Computed values

| compound | case | theory | remark | result |
|---|---|---|---|---|
| InP | V_P, net spin 1 μB at charge 0 and 0 μB at charge -1 | HISS | one charge is never the lowest (negative U); such values missed their lab check | E(q = 0, Req of q = -1) − E(q = 0, Req of q = 0) 0.46 eV; HR factor, q = 0, starting at the q = -1 geometry 50; effective vibrational quantum ħΩ at charge 0 along the generalized coordinate Q between charge states 0 and -1 9 meV; E(q = -1, Req of q = 0) − E(q = -1, Req of q = -1) 0.53 eV; HR factor, q = -1, starting at the q = 0 geometry 42; effective vibrational quantum ħΩ at charge -1 along the generalized coordinate Q between charge states 0 and -1 12 meV |
| bare Cu(111) vs. methylated a-SiO₂ as a SiOCH model (2.8 nm⁻² Si-CH₃, 1.4 nm⁻² OH) | initial uptake of bis(cyclopentadienyl)ruthenium after the inhibitor 3-hexyne (100 Pa; a layer with a one-molecule gap in each cell wherever it stays), precursor at 10 Pa | transition-state theory on r2SCAN+rVV10 (no better than guessing on published processes) | this method missed its lab check on sticking probabilities; first steps on ideal surfaces, not a film's selectivity; one patch of a glass that a learned potential made; the slab may have a lower form; this approach missed its lab check on selectivity; uptake on Cu(111) is rough; uptake on SiOCH may be too low | log10 of the ratio of the uptake rate on Cu(111) to that on SiOCH at 250 °C 11.9; log10 of the ratio of the uptake rate on Cu(111) to that on SiOCH at 350 °C 9.4 |